formula; symmetry; method; calculated bandgap energy [eV]
Ba-Mg-Pb compound BaMg2Pb2; No. 129; r2SCAN+rVV10; 0.00
PbCN2; No. 62; DFT-r2SCAN; 2.03
radium tin phosphide RaSn2P2; No. 105; DFT-HSE06; 1.59
HfSiTe4; No. 11; r2SCAN+rVV10; 0.00